DFT results

3R-InAgO2, -2% [11-20] uniaxial strain by mBEEF → energy difference ΔE with respect to the unstrained lattice 3.033 meV/atom, uniaxial stress (+ tensile, − compressive) -2.821 GPa
ordered Cd0.25Hg0.75Te (I-42m), 2 GPa by LDA (remark: without LO-TO splitting) → highest Γ-point phonon frequency 171 cm^-1
Zr2Pt2GaSb (I-42d), +2.4% uniaxial strain along [110], other dimensions held by PBEsol (remark: doubtful) → average electronic part of the relative permittivity 18.06, n∞ (orientational average) 4.250
ordered YClI0.5Br1.5 (P1) by r2SCAN+D3(BJ) → volume 35.7 Å3/atom
Sn2Pb3Se4Te (R3m) by HSE06 → calculated energy gap 0.38 eV
NiCaC (P42/mmc) by vdW-DF-cx → near-Fermi-level density of states (DOS, window half-width ≈ 0.4 eV) 0.449 states/eV per atom
W2RuN3 (R32) by HSE03+SOC → near-Fermi-level density of states (DOS, window half-width ≈ 0.4 eV) 0.433 states/eV per atom
ordered PdIn0.5Al0.5 (P4/mmm) by HISS (remark: without LO-TO splitting) → highest Γ-point phonon frequency 280 cm^-1
CaAgSbO4 (I-4) by r²SCAN → hole effective mass (harmonic mean over directions) 5.532 m0, G_VRH 3.74 GPa, modulus of elasticity (Hill average) 10.83 GPa, C11 66.16 GPa, C12 50.25 GPa
PbCs2Br2ClI (I4mm) by r²SCAN → formation enthalpy -1.72 eV per atom
MgZnSe2 (P3m1), at 3 GPa by HSE06+BSE → BSE refractive index at 589 nm 2.651
In2FeSi (P63/mmc) by PBEsol → volume 17.7 Å3/atom